First-principles data

formula  space group  functional  remark  result
rutile VO2  -  r²SCAN+rVV10//rev-vdW-DF2  not checked against measurements; has imaginary modes; open d shells are described poorly without a U  harmonic free energy of formation at 200 °C (from solid V and O2 gas at 1 bar) -2.402 eV/atom; harmonic free energy of formation at 300 °C (from solid V and O2 gas at 1 bar) -2.345 eV/atom; harmonic free energy of formation at 400 °C (from solid V and O2 gas at 1 bar) -2.288 eV/atom
Rh2Si  Pnma  r²SCAN+rVV10//rev-vdW-DF2  not checked against measurements  harmonic free energy of formation at 200 °C -0.760 eV/atom; harmonic free energy of formation at 300 °C -0.762 eV/atom; harmonic free energy of formation at 400 °C -0.764 eV/atom
tetragonal Zr2Zn  I4/mmm  rev-vdW-DF2  not checked against measurements; has imaginary modes  harmonic free energy of formation at 200 °C -0.181 eV/atom; harmonic free energy of formation at 300 °C -0.180 eV/atom; harmonic free energy of formation at 400 °C -0.180 eV/atom
CoBr2  P-3m1  rev-vdW-DF2  not checked against measurements; open d shells are described poorly without a U  harmonic free energy of formation at 200 °C (from solid Co and Br2 gas at 1 bar) -0.240 eV/atom; harmonic free energy of formation at 300 °C (from solid Co and Br2 gas at 1 bar) -0.192 eV/atom; harmonic free energy of formation at 400 °C (from solid Co and Br2 gas at 1 bar) -0.144 eV/atom